{"formula": "RhSSn", "sg": "#14", "case": "temperature: 600, bands: hse06", "xc": "Boltzmann transport at a constant relaxation time (r2SCAN's bands fitted to HSE06's, with spin-orbit coupling)", "undoped Seebeck coefficient at 600 K [uV/K]": 308}
{"formula": "thallium bismuth selenide", "sg": "#166", "case": "temperature: 600, bands: hse06", "xc": "Boltzmann transport at a constant relaxation time (r2SCAN's bands fitted to HSE06's, with spin-orbit coupling)", "undoped Seebeck coefficient at 600 K [uV/K]": -24}
{"formula": "tetradymite (Bi2STe2)", "sg": "#166", "case": "temperature: 600, bands: hse06", "xc": "Boltzmann transport at a constant relaxation time (r2SCAN's bands fitted to HSE06's, with spin-orbit coupling)", "undoped Seebeck coefficient at 600 K [uV/K]": -90}
{"formula": "thorium oxytelluride", "sg": "#129", "case": "temperature: 600, bands: hse06", "xc": "Boltzmann transport at a constant relaxation time (r2SCAN's bands fitted to HSE06's, with spin-orbit coupling)", "undoped Seebeck coefficient at 600 K [uV/K]": 22}